DFT results

We ran r²SCAN on Si: silicon with 1 Ni, 1 P and 2 H added, and 2 Si removed, structure ccda9c and found that its energy change from the start is -0.40 eV.